CoSi3Y2 (space group Fmmm, #69) by r²SCAN => Bader partial charge averaged over Y sites 1.71 e, Bader partial charge averaged over Co sites -1.02 e, Bader partial charge averaged over Si sites -0.80 e
Sr2TiMoO6 (space group P21/c) by r²SCAN+U => Bader partial charge averaged over Sr sites 1.63 e, Bader partial charge averaged over Ti sites 2.36 e, Bader partial charge averaged over Mo sites 2.35 e, Bader partial charge averaged over O sites -1.33 e
Ba2MgPd (space group R3m, #160) by r²SCAN+rVV10 => Bader partial charge averaged over Ba sites 0.75 e, Bader partial charge averaged over Mg sites 0.89 e, Bader partial charge averaged over Pd sites -2.38 e
Pd7Si2Sr3 (space group R-3m, #166) by r²SCAN => Bader partial charge averaged over Sr sites 1.35 e, Bader partial charge averaged over Pd sites -0.80 e, Bader partial charge averaged over Si sites 0.77 e
CeThTiN4 (space group Cmcm) by r²SCAN => Bader partial charge averaged over Ce sites 2.03 e, Bader partial charge averaged over Th sites 2.45 e, Bader partial charge averaged over Ti sites 2.06 e, Bader partial charge averaged over N sites -1.64 e
Sc6Ru7Al16 (space group Fm-3m) by r²SCAN => Bader partial charge averaged over Sc sites 1.45 e, Bader partial charge averaged over Ru sites -4.47 e, Bader partial charge averaged over Al sites 1.41 e
Lu11O24Y5 (space group C2, #5) by r²SCAN => Bader partial charge averaged over Lu sites 2.18 e, Bader partial charge averaged over Y sites 2.22 e, Bader partial charge averaged over O sites -1.46 e
Br6CaCdCs2 (space group P-3m1, #164) by r²SCAN+rVV10 => Bader partial charge averaged over Cs sites 0.87 e, Bader partial charge averaged over Ca sites 1.53 e, Bader partial charge averaged over Cd sites 1.04 e, Bader partial charge averaged over Br sites -0.72 e